Simulation summary

Formula; System; Method; Remark; Result
isolated He⁰–Ag⁰ atom pair; lowest electronic state found, spin-unrestricted; scalar-relativistic r2SCAN; -; "net number of unpaired spins (0.7 Å apart) 1; net number of unpaired spins (0.8 Å apart) 1; net number of unpaired spins (0.9 Å apart) 1; net number of unpaired spins (1 Å apart) 1; net number of unpaired spins (1.1 Å apart) 1; net number of unpaired spins (1.2 Å apart) 1"
isolated He⁰–Pt⁰ atom pair; lowest electronic state found, spin-unrestricted; scalar-relativistic CCSD(T); unlike r2SCAN's; net number of unpaired spins (1.8 Å apart) 0.00